compound  symmetry  system  method  remark  hole effective mass (harmonic mean over directions) [m₀]
triclinic C20H20S2  P-1, no. 2  at 1 GPa  DFT-LDA  doubtful  2.839